TiGeO4 in No. 113 by rigid-ion Morse (force field) -> volume 9.9 A^3/atom
chalcopyrite cadmium germanium arsenide (110), 12.6 Å thick film by r²SCAN -> average distance from each atom to its closest neighbor 2.471 Å, distance between the top and bottom atomic planes of the slab 11.59 Å, minimum atomic pair distance r_min 2.326 Å
TiSiO4 in P321, N substituting for O (next to 1 Si and 1 Ti), 12.5% N by GGA-PBEsol -> lattice parameter along the a axis 5.323 Å, c-axis lattice parameter 9.426 Å, mean dopant-site bond length (CN = 2) 1.791 Å, volume change per atom 3.237 %
Ga3Al3Sb5P in No. 8 by GGA-PBE (remark: doubtful: it includes the strain energy of another functional's geometry) -> mixing energy relative to GaAlP2 and GaAlSb2 in the Cm structure 36.70 meV atom⁻¹
In2Ga2SbAs3 in No. 6 by PET-MAD-S 1.6 (machine-learned potential) -> polycrystalline shear modulus in the Voigt-Reuss-Hill approximation 29.12 GPa, polycrystalline Young's modulus (Hill) 74.15 GPa, largest normal-mode wavenumber at the simulation cell's Brillouin-zone center 254.3 cm-1, mixing energy relative to InGaSb2 and InGaAs2 in the R3m structure 21.19 meV atom⁻¹, Poisson's ratio νH in the Hill approximation 0.273, calculated Vickers hardness (empirical relation) 4.397 GPa
Ga3Al2Sb5 (11-20) in No. 160, 6.5 Å thick film by GGA-PBEsol (remark: doubtful) -> E_vac − EF 4.72 eV
MgO, (10-10) film, about 12 Å thick by GGA-PBE -> electron affinity χ 2.16 eV
Au3CuSn4 (100) in No. 12, 11.0 Å thick film by PW91 -> E_vac − EF 4.16 eV
Ir2MoWO10 in No. 8 by revPBE -> DOS within ~0.4 eV of EF 0.301 states/eV per atom
Zn2SSe (010) in No. 8, 5.8 Å thick film by GGA-PBEsol -> surface energy per unit area 0.44 J/m²
Si4GeC3 in No. 215, substitutional phosphorus on the silicon site (PSi), 25% P-doped by r²SCAN+D3(BJ) -> DOS within ~0.4 eV of EF 0.128 states/eV per atom
L12 Fe3Pt (111), 4.3 Å thick film by GGA-PBE -> magnetic moment per atom 2.33 μB per atom
scandium aluminate (001) in No. 12, 11.5 Å thick film by SevenNet-l3i5+D3(BJ) (machine-learned potential) -> surface energy per unit area 1.86 J/m²
AgCuAl2O4 in No. 187 by vdW-DF-cx -> volume 10.7 A^3/atom
tantalum digermanide, slab model of the (0001) surface, ~9 Å thick by BLYP -> E_vac − EF 3.99 eV
NaCl-type calcium selenide (001), 8.8 Å thick film by GGA-PBEsol -> average distance from each atom to its closest neighbor 2.896 Å, distance between the top and bottom atomic planes of the slab 5.950 Å, minimum atomic pair distance r_min 2.857 Å
SiGe in No. 160 by GGA-PBEsol -> calculated width of the largest electronic gap close to EF 0.367 eV, calculated energy gap between occupied and unoccupied states 0.367 eV [measured: Si0.5Ge0.5 (alloy, amorphous): optical gap 1.43 eV (film, hydrogenated a-Si,Ge:H, about 50 at.% Ge, magnetron sputtered, Tauc plot)]
Mo2SSe3 in P3m1, Sb substituting for S (site 2 of 2), 1 in 6 by PBE+D3(BJ) (remark: doubtful) -> total magnetization of the cell 0.221 μB, max. atomic spin moment ms 0.027 μB
Na2HgSn (110) in No. 216, 7.6 Å thick film by GGA-PBEsol -> DOS within ~0.2 eV of EF 0.325 states/eV per atom
Cd3ZnS2Se2 (010) in No. 8, 8.3 Å thick film by LDA -> ionization energy 6.10 eV
Ti2CN (10-10) in No. 164, 5.2 Å thick film by AM05 -> E_vac − EF 2.35 eV
In5P2As2Sb (100) in No. 119, 8.6 Å thick film by revTPSS (remark: doubtful: it includes the strain energy of another functional's geometry) -> surface energy per unit area 0.45 J/m²
GaAl2PAs2 (010) in No. 44, 12.0 Å thick film by GGA-PBE -> ionization energy 5.26 eV
Rh3Al (0001) in No. 194, 8.6 Å thick film by SevenNet-l3i5 (machine-learned potential) -> surface energy per unit area 1.69 J/m²
ThCd3 (0001) in No. 194, 4.9 Å thick film by r²SCAN -> calculated E_gap 0.00 eV
WMoO6 in No. 103, substitutional vanadium on the molybdenum site, substitution level 1/4 by r²SCAN+SOC -> ΔE_sub 1.11 eV
Mo3TaS6Se2 in P3m1, neutral Se-on-S antisite (site 1 of 6), 36-atom cell by GFN1-xTB (tight binding) (remark: doubtful: it relaxed to a cell whose proportions differ from the given one's by over 8%) -> DOS within ~0.4 eV of EF 0.218 states/eV per atom
α-titanium monoxide (010), 8.3 Å thick film by GGA-PBEsol -> E_vac − EF 2.84 eV [measured: TiO (phase not stated): work function 4.7 eV (photoemission spectroscopy)]
TaNbN2 in No. 187 by LDA -> C33 862.9 GPa, C44 254.9 GPa, Poisson's ratio νH in the Hill approximation 0.224, isotropic aggregate VP 7.647 km s⁻¹, polycrystalline shear wave velocity 4.561 km s⁻¹, θD^el 686.3 K
mercuric telluride (110) in No. 216, 14.0 Å thick film by HSEsol -> ionization energy 5.30 eV [measured: HgTe (F-43m): ionisation energy 5.5 eV (photoelectric threshold)]
Zn2STe in P3m1, (11-20) surface, 8.1 Å film by HSE06 -> ionization energy 5.99 eV
AlBN2 in P3m1, (11-20) surface, 4.3 Å film by GGA-PBEsol -> surface energy per unit area 1.61 J/m²